Calculated properties

We ran DFT-PBEsol on bromine-site selenium in PbFCl-type BaFBr (1 of 8 replaced) and found that its cell spin magnetic moment is 1 μB and its maximum site-projected spin moment is 0.682 μB.
When Ba3ScTi2O9 (space group P-3m1) is calculated with DFT-r2SCAN (remark: doubtful), the average DOS within approximately ±0.4 eV of the Fermi level is 0.434 states/eV per atom and the maximum site-projected spin moment is 0.201 μB.